Simulation summary

ScSnTe [P4/nmm] by r²SCAN → volume 25.3 Å³/atom
tetragonal BaCa2Ag [P4/mmm, #123] by vdW-DF-cx → volume 35.4 Å³/atom